DFT results

| compound | symmetry | system | functional | remark | result |
|---|---|---|---|---|---|
| MgZr3C2 | P63/mmc | (0001) surface | r²SCAN | on the Zr side of (0001), nearest to Zr | energy barrier for dissociating gaseous N2 on the surface (r²SCAN) 0.01 eV |
| Sc6In2O | P-3m1 | (20-21) surface | r²SCAN | on (20−21) | energy barrier for dissociating gaseous N2 on the surface (r²SCAN) 0.00 eV |
| (0 1 0)-oriented orthorhombic PrGeBi surface | Cmcm | - | r²SCAN | on the Pr side of (010), next to Ge and Pr | energy barrier for dissociating gaseous N2 on the surface (r²SCAN) 1.29 eV; E_ads(dissociated N2, adjacent fragments, r2SCAN) -0.52 eV |
| BaIrSi | P213 | (110) surface | r²SCAN | on (110), next to Ba, Ir and Si | energy barrier for dissociating gaseous N2 on the surface (r²SCAN) 1.37 eV; E_ads(dissociated N2, adjacent fragments, r2SCAN) 0.19 eV |
| MgHfB4 | P6/mmm | (10-12) surface | r²SCAN | on (10−12), nearest to B | energy barrier for dissociating gaseous N2 on the surface (r²SCAN) 0.29 eV |
| (1 1 0)-oriented Heusler Co2NbGa surface | - | - | r²SCAN | on (110), with the saddle 0.30 eV below the gas | energy barrier for dissociating gaseous N2 on the surface (r²SCAN) 0.00 eV |
| (0 0 1)-oriented tetragonal Cr3MnAl2 surface | P4mm | - | r²SCAN | on the Cr side of (001), with the saddle 0.31 eV below the gas | energy barrier for dissociating gaseous N2 on the surface (r²SCAN) 0.00 eV |
| (0 0 1)-oriented orthorhombic Er2Ni2Al surface | Immm | - | r²SCAN | on (001), next to Al, Er and Ni | energy barrier for dissociating gaseous N2 on the surface (r²SCAN) 0.14 eV; E_ads(dissociated N2, adjacent fragments, r2SCAN) -2.71 eV |
| (1 0 1)-oriented orthorhombic HfMoSi surface | Pnma | - | r²SCAN | on (101) | energy barrier for dissociating gaseous N2 on the surface (r²SCAN) 0.00 eV |
| (01-11)-oriented trigonal W2In surface | P-3m1 | - | r²SCAN | on (01−11), next to W | energy barrier for dissociating gaseous N2 on the surface (r²SCAN) 0.22 eV; E_ads(dissociated N2, adjacent fragments, r2SCAN) -2.52 eV |
| Ti5Al11 | P4mm | (114) surface | r²SCAN | on the second side of (114), with the saddle 1.23 eV below the gas | energy barrier for dissociating gaseous N2 on the surface (r²SCAN) 0.00 eV |
| Mn2Al3Si2 | Cm | (001) surface | r²SCAN | on the first side of (001), next to Al | energy barrier for dissociating gaseous N2 on the surface (r²SCAN) 0.44 eV |